Computed values

r²SCAN on HSE06 geometries predicts that the tin–platinum complex (Sn(Si)–Pt(Si)) in c-elemental silicon (charge -1, spin 1/2, about C1 symmetry, nucleus: Si with 4 Si at 2.36 Å, 5.9 Å from the atom with the most spin, mean of 2 alike) (remark: sensitive to the k-mesh) has an atomic spin population (Voronoi partitioning) of 0.033 electrons. r²SCAN on HSE06 geometries gives substitutional cobalt on the silicon site (Co(Si)) in zincblende Si0.5Ge0.5 (an ordered alloy, charge -2, spin 3/2, about Td symmetry, nucleus: Si with 4 Ge at 2.40 to 2.41 Å, 5.53 Å from the atom with the most spin, mean of 6 alike) an atomic spin population (Voronoi partitioning) of 0.001 electrons. r²SCAN on HSE06 geometries gives the hydrogen–lanthanum complex (H(i)–La(Zr)) in m-zirconium oxide (charge -1, spin 1/2, about C1 symmetry, nucleus: Zr with 7 O at 2.14 to 2.23 Å and 1 H at 2.37 Å, with the most spin) (remark: this charge is never the stable one) an atomic spin population (Voronoi partitioning) of 0.345 electrons. PBEsol on HSE06 geometries predicts that the silicon–lanthanum complex (Si(Hf)–La(Zr)) in ordered Hf0.5Zr0.5O2 [Pc, No. 7] (polar orthorhombic phase, Hf and Zr in alternate (001) planes, charge 0, spin 1/2, about C1 symmetry, nucleus: Hf with 7 O at 2.09 to 2.32 Å, 3.44 Å from the atom with the most spin) (remark: a lower, rearranged state exists) has an atomic spin population (Voronoi partitioning) of -0.001 electrons. PBEsol on HSE06 geometries predicts that substitutional copper on the lanthanum site (Cu(La)) in A-lanthanum(III) oxide (charge +2, spin 1, about C1 symmetry, nucleus: La with 7 O at 2.33 to 2.77 Å, 2.75 Å from the atom with the most spin) (remark: a lower, rearranged state exists) has an atomic spin population (Voronoi partitioning) of -0.010 electrons. r²SCAN on HSE06 geometries gives substitutional Tc on the Hf site in baddeleyite-type HfO2 (charge 0, spin 3/2, about C1 symmetry, nucleus: Tc with 6 O at 1.93 to 2.16 Å, part of the defect and with the most spin) an atomic spin population (Voronoi partitioning) of 2.389 electrons. r²SCAN on HSE06 geometries gives substitutional chromium on the boron site (Cr(B)) in zincblende boron nitride (charge +1, spin 1, about Td symmetry, nucleus: Cr with 4 N at 1.77 Å, part of the defect and with the most spin) an atomic spin population (Voronoi partitioning) of 1.902 electrons. DD-PBE0 on HSE06 geometries gives substitutional beryllium on the carbon site (Be(C)) in 4H-carborundum [P6_3mc, No. 186] (4H polytype, charge -1, spin 1/2, on the quasi-cubic site of C, about Cs symmetry, nucleus: Si with 4 C at 1.86 to 1.90 Å, 4.81 Å from the atom with the most spin, mean of 2 alike) an atomic spin population (Voronoi partitioning) of 0.006 electrons. r²SCAN on HSE06 geometries gives Hf on Si's site next to Sn on Si's site in α-quartz SiO2 [P3221] (charge +1, spin 1/2, about C1 symmetry, nucleus: Hf with 6 O at 1.89 to 2.76 Å, part of the defect, 2.28 Å from the atom with the most spin) an atomic spin population (Voronoi partitioning) of -0.014 electrons. PBEsol on HSE06 geometries gives tungsten at an interstitial site (W(i)) in zincblende gallium monoarsenide [F-43m, No. 216] (charge +3, spin 3/2, about Td symmetry, nucleus: W with 4 Ga at 2.69 to 2.70 Å and 6 As at 2.80 to 2.81 Å, part of the defect and with the most spin) an atomic spin population (Voronoi partitioning) of 1.724 electrons. DD-PBE0 on HSE06 geometries gives the vacancy–silicon complex (V(P)–Si(Ga)) in zincblende gallium monophosphide [F-43m, No. 216] (charge -1, spin 1/2, about C1 symmetry, nucleus: Ga with 3 P at 2.40 to 2.55 Å and 1 Ga at 2.69 Å, 3.45 Å from the atom with the most spin) (remark: a lower, rearranged state exists) an atomic spin population (Voronoi partitioning) of 0.047 electrons. PBEsol on HSE06 geometries gives Ti on Al's site next to Zr on Al's site in wurtzite AlN [P63mc] (charge 0, spin 1, about Cs symmetry, nucleus: Zr with 5 N at 2.03 to 2.70 Å, part of the defect, 2.81 Å from the atom with the most spin) (remark: the ground state is unsure) an atomic spin population (Voronoi partitioning) of 0.434 electrons. PBEsol on HSE06 geometries gives a gallium-vacancy complex (V(Ge)–Ga(Ge)) in diamond-cubic germanium (at the measured lattice, charge 0, spin 1/2, about Cs symmetry, nucleus: Ge with 3 Ge at 2.48 to 2.53 Å, 3.58 Å from the atom with the most spin, mean of 2 alike) (remark: sensitive to the k-mesh) an atomic spin population (Voronoi partitioning) of 0.029 electrons. PBEsol on HSE06 geometries gives substitutional copper on the hafnium site (Cu(Hf)) in hafnium(IV) silicate [I4_1/amd, No. 141] (charge -2, spin 1/2, about C2v symmetry, nucleus: Si with 4 O at 1.62 to 1.64 Å, 3.51 Å from the atom with the most spin, mean of 2 alike) an atomic spin population (Voronoi partitioning) of 0.004 electrons. r²SCAN on HSE06 geometries predicts that a substitutional cadmium impurity (Cd(C)) in cubic diamond (carbon) (charge +1, spin 3/2, about Td symmetry, nucleus: C with 4 C at 1.49 to 1.56 Å, 1.49 Å from the atom with the most spin, mean of 12 alike) has an atomic spin population (Voronoi partitioning) of 0.007 electrons. PBEsol on HSE06 geometries predicts that the fluorine–calcium complex (F(O)–Ca(Y)) in bixbyite yttrium(III) oxide (charge -1, spin 1/2, on the Y site with 6 O at a mean 2.28 Å, about C1 symmetry, nucleus: Y with 6 O at 2.27 to 2.34 Å, 3.83 Å from the atom with the most spin) has an atomic spin population (Voronoi partitioning) of 0.113 electrons. HSE06 gives substitutional technetium on the indium site (Tc(In)) in bixbyite indium sesquioxide (charge +2, spin 1, on the In site with 6 O at a mean 2.19 Å, about C2 symmetry, nucleus: Tc with 6 O at 1.90 to 2.13 Å, part of the defect and with the most spin) an atomic spin population (Voronoi partitioning) of 1.569 electrons, a local s-channel spin population (PAW-sphere projection) of 0.007 electrons, a p contribution to the site's PAW-sphere spin magnetisation of 0.005 electrons, an atomic d spin population ρ_d (PAW sphere) of 1.508 electrons and a f-electron spin density integrated over the atomic PAW sphere of 0.001 electrons. HSE06 gives the fluorine–aluminum complex (F(O)–Al(Sn)) in rutile tin(IV) oxide [P4_2/mnm, No. 136] (charge +1, spin 1/2, about Cs symmetry, nucleus: Sn with 6 O at 2.05 to 2.11 Å, 4.62 Å from the atom with the most spin, mean of 2 alike) an atomic spin population (Voronoi partitioning) of 0.000 electrons, a local s-channel spin population (PAW-sphere projection) of -0.001 electrons and an atomic d spin population ρ_d (PAW sphere) of 0.001 electrons. PBEsol on HSE06 geometries gives the fluorine–aluminum complex (F(O)–Al(Ti)) in rutile titanium(IV) oxide [P4_2/mnm, No. 136] (charge -1, spin 1/2, about C1 symmetry, nucleus: Ti with 6 O at 1.98 to 2.04 Å, with the most spin) an atomic spin population (Voronoi partitioning) of 0.378 electrons. r²SCAN on HSE06 geometries predicts that substitutional mercury on the silicon site (Hg(Si)) in beta-trisilicon tetranitride (charge -1, spin 1/2, about Cs symmetry, nucleus: Si with 4 N at 1.68 to 1.74 Å, 1.68 Å from the atom with the most spin) has an atomic spin population (Voronoi partitioning) of -0.002 electrons.